Q: What does HSE give for an antimony–carbon defect pair (Sb_Si–C_i) in silicon (charge 0, spin 1/2, about Cs symmetry, nucleus: Sb with 4 Si at 2.57 to 2.67 Å, part of the defect, 3.29 Å from the atom with the most spin) (remark: the isotropic part lacks core polarization)?
A: The isotropic ¹²¹Sb hyperfine coupling a is 539 MHz and the axial ¹²¹Sb hyperfine coupling b (A∥ = a + 2b) is -27.4 MHz.